{"compound": "Hf2GaC", "space_group": "P63/mmc", "method": "AM05", "formation energy [eV/atom]": -0.8}
{"compound": "Hg2SnGeAs2P2", "space_group": "C2", "method": "PET-MAD-S 1.6 (machine-learned potential)", "formation energy [eV/atom]": 0.0}
{"compound": "Zr3NbO8", "space_group": "P-43m", "method": "DFT (LDA)", "formation energy [eV/atom]": -3.6}
{"compound": "InGa5As3Sb3", "space_group": "P3m1", "method": "DFT-PBEsol", "formation energy [eV/atom]": -0.2}
{"compound": "InGa2Al3P6", "space_group": "P3m1", "method": "DFT-r2SCAN", "formation energy [eV/atom]": -0.6}
{"compound": "GaAlSe3", "space_group": "Cmc21", "method": "r2SCAN+D3(BJ)", "formation energy [eV/atom]": -0.8}
{"compound": "NaNbO3", "space_group": "P4mm", "method": "OFR2", "formation energy [eV/atom]": -2.6, "measured": "NaNbO3 (Pbcm): formation enthalpy -1315.9 kJ/mol (298 K)"}
{"compound": "Mg2AgAu4", "space_group": "I4/mmm", "method": "TM", "formation energy [eV/atom]": -0.2}
{"compound": "In4BP4Bi", "space_group": "Imm2", "method": "PET-OMat-S (machine-learned potential)", "formation energy [eV/atom]": 0.1}
{"compound": "RbSbO2", "space_group": "C2/c", "method": "DFT-HSE06", "formation energy [eV/atom]": -1.5}
{"compound": "WHfSe3Te", "space_group": "P3m1", "method": "r2SCAN+rVV10", "formation energy [eV/atom]": -0.7}
{"compound": "Mg2GaAl2", "space_group": "P2/m", "method": "mBEEF", "formation energy [eV/atom]": 0.0}
{"compound": "In4AsPBi2", "space_group": "I-4", "method": "DFT-PBEsol", "formation energy [eV/atom]": 0.0}
{"compound": "MgPb2SnSe2S2", "space_group": "P2/m", "method": "DFT-HSE06", "formation energy [eV/atom]": -0.7}
{"compound": "Co3Sn2Ge2", "space_group": "Immm", "method": "r2SCAN+rVV10", "formation energy [eV/atom]": 0.1}
{"compound": "IrPdMg2", "space_group": "Fm-3m", "method": "vdW-DF2", "formation energy [eV/atom]": -0.7}
{"compound": "BaPdPbSi2", "space_group": "I4mm", "method": "DFT-HSE06", "formation energy [eV/atom]": -0.4}
{"compound": "NbTi3Si2Ge2", "space_group": "Pm", "method": "DFT-HSE06", "remark": "doubtful: it includes the strain energy of another functional's geometry", "formation energy [eV/atom]": -0.7}
{"compound": "TiPd5", "space_group": "Cmmm", "method": "DFT-r2SCAN", "formation energy [eV/atom]": -0.5}
{"compound": "Ga6AsSb5", "space_group": "Pmm2", "method": "DFT-r2SCAN", "formation energy [eV/atom]": -0.3}
{"compound": "Ge2Si", "space_group": "P3m1", "method": "WC", "formation energy [eV/atom]": 0.0}
{"compound": "NaCaBN2", "space_group": "I-4m2", "method": "DFT (LDA)", "formation energy [eV/atom]": -1.1}
{"compound": "BeHg4Se5", "space_group": "I-4", "method": "r2SCAN+D4", "remark": "doubtful: it includes the strain energy of another functional's geometry", "formation energy [eV/atom]": -0.4}
{"compound": "YIrZn", "space_group": "Cmcm", "method": "DFT-PBEsol", "formation energy [eV/atom]": -0.6}